Simulation summary

derived from AMSET without the carriers' screening of phonons (r2SCAN's bands fitted to HSE06's, with spin-orbit coupling), and from the phonons' Boltzmann equation (r2SCAN+rVV10) gives Sc2TeS2 (Immm) a peak figure of merit with electrons at 600 K for the lattice scaled from 300 K of 0.173.